HfSi (hafnium silicide) (Pnma), random distribution of hafnium vacancies, 6.2 per 100 lattice sites, or 12% of the Hf sites; PBEsol; minimum Hf–Hf nearest-neighbor distance 3.21 angstrom; shortest Hf–Si distance 2.62 angstrom; minimum Si–Si nearest-neighbor distance 2.34 angstrom